According to GGA-PBE, La3Zn11 in Immm has a density of 6.81 g/cm³, an energy above competing phases of 6 meV/atom, a cohesive energy of 2.11 eV/atom and a states at Fermi level of 0.57 per eV per atom. According to r2SCAN+rVV10, NaCsS in P4/nmm has a shear modulus of 13 GPa and a Young's modulus of 32 GPa. According to r²SCAN, NiTeO4 in P2/c has a shear modulus of 86 GPa and a Young's modulus of 221 GPa. At the HSE level, ordered ZrHg0.2Zn0.8 in R-3m shows a computed band gap of 0.00 eV. At the r2SCAN+rVV10 level, BiAgTeBr2 in Cmcm shows a computed band gap of 1.19 eV. At the r²SCAN level, Na3Mn2Sn2 in P6/mmm shows a magnetic moment of 1.28 μB per atom. According to r²SCAN, MnBe2Rb2S4 in C2/c has a magnetic moment of 0.00 μB per atom. According to a test of r2SCAN+rVV10's magnetic order (no splitting calculated), Bi2AgF12 in P-1 has a mean altermagnetic splitting in HSE06 of 0.000 eV. According to HSE06+D3, Nb4O5I8 in C2 has a formation energy of -1.42 eV per atom. At the GGA-PBE level, HfMgO3 in Pnma shows a computed band gap of 4.28 eV. At the r²SCAN level, IrOsNi2Re2 in P2_1/m shows a density of 18.42 g/cm³, a cohesive energy of 6.66 eV/atom and a states at Fermi level of 0.63 per eV per atom. At the HSEsol level, ZnMgSrN2 in P2_1/c shows a computed least direct gap of 2.39 eV, a density of 5.06 g/cm³ and an energy above competing phases of 7 meV/atom. According to r²SCAN, GaNi2Si in Fm-3m (no spin) has a formation energy of -0.32 eV per atom. At the r²SCAN level, ZnAuMn in Pnma shows a volume of 15.5 Å³ per atom. According to r²SCAN, ordered Ba0.5Sr0.5F2 in Pmn2_1 has a density of 5.10 g/cm³ and a cohesive energy of 5.40 eV/atom. At the r²SCAN level, Sn2Pt4HfLu in P6_3/mmc shows a magnetic moment of 0.00 μB per atom. According to DD-r2SCANH with spin-orbit coupling, NaMg2InTe4 in I-42m has a computed band gap of 3.04 eV. According to HSE, Zr2InAgS6 in P-31m has a computed band gap of 1.44 eV. At the r2SCAN+U level, CoFe2F6 in P42/mnm shows a density of 4.35 g/cm³ and an energy above competing phases of 2 meV/atom. According to a study of an altermagnet's splitting in HSE06 (with r2SCAN's k-mesh correction), MnCuLiS2 in P4_222 (remark: from a coarse k-mesh) has a mean altermagnetic splitting in HSE06 of 0.052 eV. At the GGA-PBE level, Mo4GaS8 in F-43m shows a magnetic moment of 0.08 μB per atom. According to GGA-PBE, Lu2Cs3Cl9 in R3m has a density of 3.60 g/cm³, an energy above competing phases of -2 meV/atom and a cohesive energy of 3.91 eV/atom. At the HSEsol level, Al2CaS4 in I-4 shows a formation energy of -1.54 eV per atom. According to r2SCAN+rVV10, LaAlI in P-3m1 has a density of 4.84 g/cm³, an energy above competing phases of -16 meV/atom, a cohesive energy of 4.28 eV/atom and a states at Fermi level of 0.39 per eV per atom.